First-principles data

r²SCAN run on orthorhombic Ca2SiB7 in Cmmm, #65 finished: net spin moment = 0.0 μB/atom
r2SCAN+rVV10 run on KTaCl6 in C2/m finished: net spin moment = 0.0 μB/atom
GGA-PBE run on hexagonal TaOsB in P-62m, #189 finished: net spin moment = 0.0 μB/atom
GGA-PBE run on Sc3Hf in P-6m2 finished: net spin moment = 0.2 μB/atom